Simulation summary

compound & theory & remark & standard deviation over sites of the occupied Kohn-Sham level of H, charge -1 [eV] \\
\hline
interstitial H in amorphous In-Ga-O with an In/Ga atomic ratio of 3/1 & HSE06 (relaxed in HSE06) & a learned potential made the glass; probably too shallow; leaves out levels buried in the valence band; some of its traps are shallow in r2SCAN, and may ionise in a larger cell & 0.23 \\
H_i in a melt-quenched a-InGaZnO4 model, dT/dt = -3 K/ps during the quench & HISS & a learned potential made the glass; leaves out levels buried in the valence band & 0.19 \\
interstitial hydrogen in amorphous indium gallium zinc oxide (In:Ga:Zn = 2:1:2) & HISS & a learned potential made the glass; leaves out levels buried in the valence band & 0.25 \\
interstitial hydrogen in amorphous indium gallium zinc oxide (In:Ga:Zn = 1:3:6) & HISS & a learned potential made the glass; leaves out levels buried in the valence band & 0.20 \\
interstitial hydrogen in amorphous indium gallium zinc oxide (In:Ga:Zn = 3:1:2) & HSE06 (relaxed in HSE06) & a learned potential made the glass; probably too shallow; leaves out levels buried in the valence band & 0.20 \\